Calculated properties

1. CaCuVTe3 in P21/m, at 300 K: r²SCAN+rVV10 frequency below which heat is carried (50%) 31 cm-1, frequency below which heat is carried (90%) 95 cm-1
2. Gd3CuSiS7 in P63, hexagonal, T/K = 600: r2SCAN frequency below which heat is carried (50%) 39 cm-1, frequency below which heat is carried (90%) 99 cm-1
3. Co3Cr4(PO4)6 in P-1, at 300 K: r²SCAN+U frequency below which heat is carried (50%) 72 cm-1, frequency below which heat is carried (90%) 193 cm-1
4. MAB phase Mn2AlB2 in Cmmm, at 300 K: r2SCAN frequency below which heat is carried (50%) 149 cm-1, frequency below which heat is carried (90%) 234 cm-1
5. SrCaIn4O8 in R3m, rhombohedral, T/K = 300: r2SCAN frequency below which heat is carried (50%) 48 cm-1, frequency below which heat is carried (90%) 140 cm-1
6. Ba2Ag2SbP in P-6m2, hexagonal, T/K = 600: r²SCAN+rVV10 (remark: These force constants put the top of the spectrum at 240 cm⁻¹, where frozen waves give 228, so the fit is doubtful) frequency below which heat is carried (50%) 44 cm-1, frequency below which heat is carried (90%) 95 cm-1
7. Y4N2SeS2 in C2/m, monoclinic, T/K = 300: r2SCAN frequency below which heat is carried (50%) 65 cm-1, frequency below which heat is carried (90%) 158 cm-1
8. Sr4TeS3 in R-3m, at 300 K: r²SCAN+rVV10 frequency below which heat is carried (50%) 56 cm-1, frequency below which heat is carried (90%) 120 cm-1
9. SbAsP2 in Cm, monoclinic, T/K = 600: r²SCAN+rVV10 frequency below which heat is carried (50%) 51 cm-1, frequency below which heat is carried (90%) 118 cm-1
10. BaCa2P2 in P-3m1, at 300 K: r²SCAN+rVV10 frequency below which heat is carried (50%) 47 cm-1, frequency below which heat is carried (90%) 182 cm-1
11. LiAg3Ru2O6 in C2/m, monoclinic, T/K = 300: r2SCAN frequency below which heat is carried (50%) 60 cm-1, frequency below which heat is carried (90%) 168 cm-1
12. SrAl2SiO3N2 in P212121, orthorhombic, T/K = 300: r2SCAN frequency below which heat is carried (50%) 72 cm-1, frequency below which heat is carried (90%) 491 cm-1